Computed values

ωB97M-V//ωB97X-D3(BJ) predicts that gaseous Ta(NH2) (name: amidotantalum) (remark: not a one-electron transition, so may not be a spectrum's first strong band) has a Ta 6s share of the orbital emptied by vertical ionization of 81 %, a Ta 5d share of the orbital emptied by vertical ionization of 16 % and a root-mean-square radius of the orbital emptied by vertical ionization of 1.9 Å.

ωB97M-V//ωB97X-D3(BJ) predicts that gaseous TaO(NH2) (name: amidooxotantalum) (remark: spin-contaminated) has a Ta 6s share of the orbital emptied by vertical ionization of 58 %, a Ta 5d share of the orbital emptied by vertical ionization of 32 %, a share of the orbital emptied by vertical ionization that lies outside the free atoms' occupied shells of 7 % and a root-mean-square radius of the orbital emptied by vertical ionization of 1.7 Å.